Computed values

* clean (0001) facet of Ru, bis(diethylamino)silane adsorbed on a full inhibitor layer of butanethiol (bound by BuSH → C4H9S* + ½ H2; 5.7 per nm²), 1.57 nm² cell, gas at 10 Pa: transition-state theory on optB88-vdW//r²SCAN+rVV10 (remark: not checked against measurements; with estimated vibrations) log₁₀ of the equilibrium fractional surface coverage of the undissociated molecule at 250 °C, reactions excluded -7.9
* OH-covered m-HfO2(-111) (terminal hydroxyls: 2.3 nm⁻², bridging hydroxyls: 2.3 nm⁻²), reaction Hf(NMe2)4 → Hf(NMe2)3* + NMe2* (Hf(NMe2)4 = tetrakis(dimethylamido)hafnium) at a full inhibitor layer of (dimethylamino)trimethylsilane (bound by SiMe3(NMe2) + H* → SiC3H9* + C2H7N; 3.1 per nm²), 1.31 nm² cell: r²SCAN+rVV10 (remark: not checked against measurements; from a constrained structure, not a true saddle) TS energy relative to separated reactants 3.81 eV, ETS − EIS, with the adsorbed state as initial state (IS) 4.47 eV, ΔETS = ETS(with inhibitor) − ETS(without inhibitor), best site on each surface 6.09 eV
* a-SiO2 slab with 4.1 surface OH per nm², reaction O-H* + Ru(tmm)(CO)3 → O-Ru(CO)3(tmm·H)* (Ru(tmm)(CO)3 = tricarbonyl(trimethylenemethane)ruthenium) at a full inhibitor layer of (dimethylamino)dimethyl(octyl)silane (bound by SiMe2(nOct)(NMe2) + H* → SiC10H23* + C2H7N; 2.8 per nm²), 1.45 nm² cell: HSE06-D3(BJ)//r²SCAN+rVV10 (remark: not checked against measurements; from a constrained structure, not a true saddle; one patch of a glass that a learned potential made; the slab has a lower form) TS energy relative to separated reactants 3.75 eV, ETS − EIS, with the adsorbed state as initial state (IS) 4.49 eV, ΔETS = ETS(with inhibitor) − ETS(without inhibitor), best site on each surface 3.63 eV
* Co native oxide surface model: wurtzite CoO(0001), 5.7 OH/nm², all bridging, bis(ethylcyclopentadienyl)ruthenium adsorbed on a full inhibitor layer of 3-hexyne (bound by hexyne + H* → C6H11*; 2.8 per nm²), 1.40 nm² cell: optB88-vdW//r²SCAN+rVV10 (remark: not checked against measurements; this method nearly closes the oxide's gap) ΔE_ads for the molecularly adsorbed state (negative = stable) -0.86 eV
* pristine TiN(100), reaction MoO2(acac)2 → MoO2(acac)* + acac* (MoO2(acac)2 = bis(acetylacetonato)dioxomolybdenum), 1.78 nm² cell: optB88-vdW//r²SCAN+rVV10 (remark: r2SCAN+rVV10 missed its lab check on barriers; a higher saddle may lie on the way; crowded by its periodic images; the adsorbed molecule has a nearly broken bond; the saddle may be that of another motion) ETS − EIS, with the adsorbed state as initial state (IS) 0.90 eV
* a-Al2O3 slab with 7.2 surface OH per nm², trimethylindium adsorbed on a full inhibitor layer of aniline (bound by aniline + OH* → C6H6N* + H2O; 4.5 per nm²), less one molecule per cell,, 1.11 nm² cell: HSE06-D3(BJ)//r²SCAN+rVV10 (remark: not checked against measurements; one patch of a glass that a learned potential made; the slab has a lower form) ΔE_ads for the molecularly adsorbed state (negative = stable) -1.15 eV
* bare W(110), H2O adsorbed on a full inhibitor layer of butylamine (bound by BuNH2 → C4H10N* + ½ H2; 6.1 per nm²), 1.48 nm² cell, gas at 10 Pa: transition-state theory on rev-vdW-DF2//r²SCAN+rVV10 (remark: r2SCAN+rVV10 missed its lab check on layers' densities and losses) log₁₀ of the equilibrium fractional surface coverage of the undissociated molecule at 250 °C, reactions excluded -8.0
* clean (111) facet of Cu, reaction Ru(tmm)(CO)3 → Ru(tmm)(CO)2* + CO* (Ru(tmm)(CO)3 = tricarbonyl(trimethylenemethane)ruthenium) at a full inhibitor layer of 1,2,4-triazole (bound by triazole → C2H2N3* + ½ H2; 5.4 per nm²), less one molecule per cell,, 1.48 nm² cell: r²SCAN+rVV10 (remark: not checked against measurements; a spectator ligand has slipped on or left its metal; from a constrained structure, not a true saddle; the inhibitors move aside, over an unknown barrier) TS energy relative to separated reactants 1.02 eV, ETS − EIS, with the adsorbed state as initial state (IS) 1.63 eV, ΔETS = ETS(with inhibitor) − ETS(without inhibitor), best site on each surface 1.65 eV
* amorphous MoO3 surface bearing 4.1 OH groups per square nanometer, a model of the native oxide on Mo metal, reaction [C5H4N]H* + HfCl4 → [C5H4N]HfCl3* + HCl at a full inhibitor layer of pyridine (bound by pyridine → C5H4N* + H*; 2.0 per nm²), 1.46 nm² cell, gas at 10 Pa: transition-state theory on r²SCAN+rVV10 (remark: not checked against measurements; a structure isn't fully relaxed; from a constrained structure, not a true saddle; its electronic state is in doubt; one patch of a glass that a learned potential made; with estimated vibrations) log10 of the site-normalised net rate (s⁻¹) at 150 °C, parallel reactions not considered -13.9, log10 of the site-normalised net rate (s⁻¹) at 250 °C, parallel reactions not considered -8.7, log10 of the site-normalised net rate (s⁻¹) at 350 °C, parallel reactions not considered -5.1
* disordered RuO2/Ru(0001) with 3.8 OH nm⁻², a stand-in for ruthenium's native oxide, tetrakis(dimethylamido)hafnium adsorbed on a full inhibitor layer of acetylacetone (enol) (bound by Hacac + OH* → C5H7O2* + H2O; 2.5 per nm²), 1.57 nm² cell: rev-vdW-DF2//r²SCAN+rVV10 (remark: not checked against measurements; its electronic state is in doubt; one patch of a glass that a learned potential made) ΔE_ads for the molecularly adsorbed state (negative = stable) -1.14 eV
* amorphous Si3N4 bearing 4.3 fluorine atoms and 4.3 NH groups per square nanometer, bis(ethylbenzene)molybdenum adsorbed, 1.16 nm² cell, gas at 10 Pa: transition-state theory on HSE06-D3(BJ)//r²SCAN+rVV10 (remark: not checked against measurements; a structure isn't fully relaxed; crowded by its periodic images; one patch of a glass that a learned potential made; the slab has a lower form) log₁₀ of the equilibrium fractional surface coverage of the undissociated molecule at 250 °C, reactions excluded -4.2